Calculated properties

Sc4Zr2ZnGaC2 [I4/mmm] by PET-MAD-S 1.6 (machine-learned potential) => E_f -0.66 eV atom⁻¹